DFT results

PET-OMAD-S (machine-learned potential) gives ordered Sn0.6Si0.3Ge0.1 (Cm) a volume of 28.3 Å³/atom.